Task: estimate the r2SCAN result for YbGa4 (space group C2/m).
Answer: net magnetic moment μ 0.0 μB/atom

Task: estimate the PBE result for cubic O3SrTi.
Answer: net magnetic moment μ 0.0 μB/atom

Q: What does r2SCAN give for KCO2F (space group I41cd)?
A: The net magnetic moment μ is 0.0 μB/atom.

Task: estimate the PBE result for Zr4Ir7Ge6 (space group Im-3m).
Answer: net magnetic moment μ 0.0 μB/atom

Q: What does optB86b-vdW give for Au2Li2P2S6 (space group No. 12)?
A: The net magnetic moment μ is 0.0 μB/atom.

Task: estimate the HSE06 result for Na4O6Rb2 (space group No. 187).
Answer: net magnetic moment μ 0.0 μB/atom

Q: What does PBE give for ClEu2H6Ir (space group No. 166)?
A: The net magnetic moment μ is 1.4 μB/atom.

Q: What does HSE06 give for CaAg2O2 (space group P41212)?
A: The net magnetic moment μ is 0.0 μB/atom.

Task: estimate the r2SCAN result for NbPd2 (space group No. 71).
Answer: net magnetic moment μ 0.0 μB/atom

Q: What does r2SCAN+rVV10 give for CuMn3Y2 (space group No. 194)?
A: The net magnetic moment μ is 0.6 μB/atom.

Task: estimate the r2SCAN+rVV10 result for AlCrF7Tl (space group No. 2) (remark: the magnetic order is undecided).
Answer: net magnetic moment μ 0.3 μB/atom

Q: What does r2SCAN give for Cd2LuYb (space group No. 225)?
A: The net magnetic moment μ is 0.0 μB/atom.

Q: What does r2SCAN give for CaMo6S6Se2 (space group No. 148) (remark: the magnetic order is undecided)?
A: The net magnetic moment μ is 0.1 μB/atom.

Q: What does r2SCAN give for SiPN3 (space group Cm)?
A: The net magnetic moment μ is 0.0 μB/atom.

Task: estimate the r2SCAN+U result for CuF6V (space group No. 2).
Answer: net magnetic moment μ 0.0 μB/atom

Q: What does r2SCAN+U give for honeycomb Co2Li3O6Sb (remark: the magnetic order is undecided)?
A: The net magnetic moment μ is 0.0 μB/atom.

Q: What does r2SCAN give for Ga9GeLa4 (space group No. 38)?
A: The net magnetic moment μ is 0.0 μB/atom.

Task: estimate the r2SCAN result for CdCr8Ge3S16 (space group No. 115).
Answer: net magnetic moment μ 0.9 μB/atom

Task: estimate the r2SCAN+rVV10 result for K2MgCd3Bi4 (space group P-4m2).
Answer: net magnetic moment μ 0.0 μB/atom

Task: estimate the r2SCAN result for MnAl5(PO4)6 (space group F222).
Answer: net magnetic moment μ 0.0 μB/atom

Q: What does PBE give for I5Sr2Tl (space group No. 9)?
A: The net magnetic moment μ is 0.0 μB/atom.

Q: What does PBE give for O2Rb2Sn (space group No. 19)?
A: The net magnetic moment μ is 0.0 μB/atom.

Q: What does r2SCAN+rVV10 give for Br6K2Sn (space group No. 81)?
A: The net magnetic moment μ is 0.0 μB/atom.

Q: What does PBE give for CsNbCl3 (space group P63/mmc)?
A: The net magnetic moment μ is 0.0 μB/atom.